Ba<sub>2</sub>BiAlO<sub>6</sub> in No. 164; r²SCAN; formation energy -2.44 eV/atom
manganese(IV) selenite in No. 14; HSE06; formation energy -1.03 eV/atom
Rb<sub>5</sub>Ag<sub>42</sub> in No. 147; r²SCAN+rVV10; formation energy 0.02 eV/atom
ScReC2 in R3m; r²SCAN; formation energy -0.39 eV/atom